Calculated properties

formula, system, functional, d_min(Ru–Ru) [angstrom], maximum Ru–Ru bond length [angstrom], bond length between surface Ru and adsorbate C [angstrom]
Ru(0001)-(2×2) with 0.25 ML of O in hcp sites, "surface Ru atom (bonded to 9 Ru, and to C of the adsorbate; 1.2 Å below the adsorbate-free surface's top heavy atom) beside intact adsorbed HCHO, coverage 0.99 per nm²", r2SCAN+rVV10, 2.58, 2.71, 2.13